DFT results

| Compound | Space group | Theory | Result |
|---|---|---|---|
| cubic FeSeS | P213 | r²SCAN | crystallographic density Dx 6.35 g/cm3; E_coh 3.75 eV per atom |
| triclinic K3SiCl6 | P-1 | r2SCAN+rVV10 | total magnetic moment per atom 0.00 μ_B/atom |
| trigonal ZnMnYbSb2 | P3m1 | r²SCAN | site magnetic moment (max.) 4.18 Bohr magnetons; saturation magnetization 0.00 T; magnitude of the spin polarization at the Fermi level 0.0 %; ferromagnetic stabilization energy relative to the lowest competing magnetic order -90.1 meV per magnetic atom |
| cubic ThBaAs2 | Fd-3m | r2SCAN+rVV10 | calculated E_gap 0.47 eV |
| hexagonal Be3TcW2 | P63/mmc | r²SCAN | formation energy from the elements -0.06 eV per atom |
| BiRhTe | P213 | r2SCAN+D4 | formation energy from the elements -0.43 eV per atom |
| monoclinic Ag2Cs12S5 | C2/m | PBE | crystallographic density Dx 3.17 g/cm3; E_coh 2.29 eV per atom |
| Ti3FeB5 | Amm2 | r²SCAN | formation energy from the elements -0.88 eV per atom |
| monoclinic PbNa2Cl6 | P21/c | r2SCAN+rVV10 | formation energy from the elements -1.47 eV per atom |
| Cs2ZrF6 | Fm-3m | HSE06 | calculated smallest direct gap 9.28 eV; crystallographic density Dx 3.74 g/cm3; energy above the lowest-energy combination of other phases 23 meV atom⁻¹ |
| tetragonal Ca2K4Sb2Te | I4/mmm | r2SCAN+rVV10 | total magnetic moment per atom 0.00 μ_B/atom |
| benitoite-type TiBaGe3O9 | - | r2SCAN+rVV10 | calculated smallest direct gap 3.82 eV |